With r2SCAN, we obtain for a neutral vacancy on the iridium sublattice in Ir2YSi2 in I4/mmm (Ir-rich chemical potentials) a defect formation energy of 2.39 eV. Calculations on a neutral vacancy on the ruthenium sublattice in AuRu3Y4 in P4/mmm (Wyckoff position 1c at (0.5, 0.5, 0), Ru-rich limit) with r2SCAN yield a defect formation energy of 0.57 eV. With r2SCAN, we obtain for a neutral vacancy on the zirconium sublattice in Mn5Si3-type Zr5Si3 in P6_3/mcm (4d position, fractional coordinates 1/3, 2/3, 0, zirconium-rich environment) a defect formation energy of 2.87 eV. With r2SCAN, we obtain for a neutral Sr vacancy in SrNi2P2 in I4/mmm (Sr-rich) a defect formation energy of 3.38 eV. Calculations on a neutral vacancy on the boron sublattice in Co2B in I4/mcm (B-rich chemical potentials) with r2SCAN yield a defect formation energy of 1.28 eV. Calculations on a neutral vacancy on the cobalt sublattice in Al2GaCo3 in P4/mmm (at (0, 0, 0.33), Wyckoff 2g, in the Co-rich regime) with r2SCAN yield a defect formation energy of 0.76 eV. With r2SCAN+U, we obtain for a neutral vacancy on the calcium sublattice in CoZnCa3O6 in C2/c (4e site (0, 0.12, 0.25), under Ca-rich conditions) a defect formation energy of 9.12 eV. Calculations on a neutral Ta vacancy in TaVO5 in P21/c (site 4e at 0.06 0.25 0.36, Ta-rich) with r2SCAN yield a defect formation energy of 15.91 eV. Calculations on a neutral vacancy on the selenium sublattice in spinel MgY2Se4 (Se-rich chemical potentials) with r2SCAN+rVV10 yield a defect formation energy of 4.75 eV. With r2SCAN, we obtain for a neutral C vacancy in Zr5Ga2C3 in R-3m (site 6c at 0 0 0.36, C-rich) a defect formation energy of 2.93 eV. With r2SCAN, we obtain for a neutral vacancy on the vanadium sublattice in V2ZnO6 in Pbcn (V-rich chemical potentials) a defect formation energy of 11.99 eV. With r2SCAN, we obtain for a neutral vacancy on the gallium sublattice in BiGa8As7 in F-43m (16e site (0.13, 0.13, 0.13), under Ga-rich conditions) a defect formation energy of 2.08 eV.